Computed values

Calculations on Cd3BeZn2Se6 (No. 156) with hybrid DFT (HSE06) yield a calculated band gap of 1.75 eV.

With HSE06+D3(BJ), we obtain for NaHSe (P4mm) (remark: doubtful) a hole effective mass (harmonic mean over directions) of 1.141 m_0.

With DFT-PBEsol, we obtain for Hf2LaKO6 (No. 38) an atomic volume of 13.6 A^3/atom.

With HSEsol, we obtain for BaLi2PH (No. 63) a calculated band gap of 1.80 eV.